Simulation summary

formula; space group; system; experiment; method; remark; surface energy γ [J/m^2]
Na2ZnGeO4; C2221; (010) surface, 7.7 Å film; -; PBEsol+D3; doubtful: it includes the strain energy of another functional's geometry; 1.3
rutile GeO2 (001); -; film thickness 7.3 Å; -; GGA-PBEsol; doubtful: it includes the strain energy of another functional's geometry; 2.5
monoclinic Ga3AlAs2P2 (010); Cm, monoclinic; film thickness 9.8 Å; -; r2SCAN+D3(BJ)-ATM; -; 1.0
tetragonal SnO2 (100); P42/nmc, tetragonal; film thickness 10.8 Å; -; DFT-LDA; doubtful: it includes the strain energy of another functional's geometry; 1.3
hexagonal close-packed La (10-10); -; film thickness 9.5 Å; -; r²SCAN; doubtful: it includes the strain energy of another functional's geometry; 0.8
stage-1 LiC6 (10-10); -; film thickness 7.5 Å; -; SevenNet-0 (machine-learned potential); -; 3.2
trigonal Cd2ZnTe3 (11-20); P3m1, trigonal; film thickness 6.9 Å; -; PET-MAD-S 1.6+D3(BJ) (machine-learned potential); -; 0.4
rhombohedral SrCa3O4 (11-20); R-3m, rhombohedral; film thickness 5.2 Å; -; GGA-PBE; doubtful: it includes the strain energy of another functional's geometry; 1.5
monoclinic CoCu2 (110); C2/m, monoclinic; film thickness 4.7 Å; -; EAM (force field); -; 2.0
monoclinic LiAsSe2 (110); C2/m, monoclinic; film thickness 21.6 Å; -; PBE+D3; doubtful: it includes the strain energy of another functional's geometry; 0.3
Pd2SeTe; P-6m2; (11-20) surface, 4.1 Å film; -; DFT-LDA; doubtful: it includes the strain energy of another functional's geometry; 0.6
trigonal Al2GaNP2 (11-20); P3m1, trigonal; film thickness 3.6 Å; -; PET-OMAD-S (machine-learned potential); -; 0.5
tetragonal InTe (101); I4/mcm, tetragonal; film thickness 5.4 Å; -; GGA-PBE; doubtful: it includes the strain energy of another functional's geometry; 0.1
In2Ga2As3Sb; R3m; (11-20) surface, 10.6 Å film; -; GGA-PBEsol; -; 0.5
trigonal GeSiCSn (11-20); P3m1, trigonal; film thickness 3.7 Å; -; PET-OMat-S (machine-learned potential); -; 0.7
vacancy-ordered double perovskite Cs2PbCl6 (110); -; film thickness 11.5 Å; -; MACE-MPA-0+D3(BJ) (machine-learned potential); -; 0.2
tetragonal TiV4Si3 (101); I4/mcm, tetragonal; film thickness 8.5 Å; -; r²SCAN; doubtful: it includes the strain energy of another functional's geometry; 2.1
GaAs (110); -; film thickness 12.1 Å; surface energy 0.86 J/m² (zinc-blende, (110) face); LAK; doubtful: it includes the strain energy of another functional's geometry; 0.7
rock-salt LaSe; Fm-3m; (001) surface, 9.2 Å film; -; PBE+D4; doubtful: it includes the strain energy of another functional's geometry; 0.7
tetragonal LiAg3 (100); I4/mmm, tetragonal; film thickness 3.9 Å; -; DFT-LDA; -; 1.1
rhombohedral CdZnO2 (11-20); R3m, rhombohedral; film thickness 5.0 Å; -; GGA-PBEsol; -; 0.8
Ni (110); -; film thickness 6.2 Å; Ni (Fm-3m): mean surface energy 2.28 J/m² (crystal-vapor); MEAM (force field); -; 2.2
tetragonal Pb2SSe (100); P4/nmm, tetragonal; film thickness 4.3 Å; -; GGA-PBEsol; -; 0.3
Li7Sn2; Cmmm; (100) surface, 9.7 Å film; -; r²SCAN; -; 0.5
trigonal Ga2AlNP2 (11-20); P3m1, trigonal; film thickness 3.6 Å; -; PBE+D3(BJ); doubtful: it includes the strain energy of another functional's geometry; 0.7
rock-salt LiBr; Fm-3m; (001) surface, 16.5 Å film; -; WC; doubtful: it includes the strain energy of another functional's geometry; 0.1
CoPtSi4; R-3m; (11-20) surface, 7.8 Å film; -; GGA-PBEsol; doubtful: it includes the strain energy of another functional's geometry; 1.6
Pd2GeSi; Pmn21; (100) surface, 3.5 Å film; -; r²SCAN; doubtful: it includes the strain energy of another functional's geometry; 1.2
Ni2PAs; P-6m2; (11-20) surface, 3.5 Å film; -; r²SCAN; doubtful: it includes the strain energy of another functional's geometry; 0.7
cubic Cu4OS (110); P-43m, cubic; film thickness 9.6 Å; -; GGA-PBEsol; -; 0.5
tetragonal ScInN2 (110); P4/mmm, tetragonal; film thickness 11.4 Å; -; PBE+D2; doubtful: it includes the strain energy of another functional's geometry; 1.4
monoclinic SnGeSb2Te5 (010); Cm, monoclinic; film thickness 6.1 Å; -; r²SCAN; doubtful: it includes the strain energy of another functional's geometry; 0.1